Crystal, Symmetry, Theory, Remark, Formation energy [eV atom⁻¹]
PtCoNiCu3, Cm, GGA-PBEsol, -, 0.03
MnFe2Ni, P-6m2, r²SCAN, doubtful, 0.14
NbFeP, Pnma, GGA-PBEsol, -, -1.03
SnGe6Se5Te2, Imm2, r²SCAN, -, -0.14
IrPdGe2, Pmn21, LDA, doubtful: it includes the strain energy of another functional's geometry, -0.46
Y4Ag, I4/mmm, OFR2, doubtful: it includes the strain energy of another functional's geometry, -0.08
Hf2GeN, P63/mmc, r²SCAN, -, -1.18
AgGeSeS2, C2/m, PET-OMat-S (machine-learned potential), doubtful: it includes the strain energy of another functional's geometry, -0.14